Computed values

When interstitial-type H defect near the boundary of non-crystalline HfO2 on non-crystalline SiO2 (2.1 Å into the amorphous SiO2 from interface 1, bonded to 1 O at charge +1, bonded to 1 Hf + 1 Si at charge -1) is calculated with HISS (remark: one site in one model; shallow levels aren't counted; its depth differs with its charge), the stable charge state at the a-HfO2 VBM is 1 e and the thermodynamically stable charge state for EF at the a-HfO2 CBM is -1 e.

When oxygen-vacancy–hydrogen complex near the interface of an amorphous HfO2 film on amorphous Al2O3 (0.1 Å into the amorphous Al2O3 from interface 1) is calculated with hybrid DFT (HSE06) (remark: one site in one model; shallow levels aren't counted; the passivant doesn't stay bonded at the defect; its depth differs with its charge), the stable charge state at the a-HfO2 VBM is 3 e and the thermodynamically stable charge state for EF at the a-HfO2 CBM is -1 e.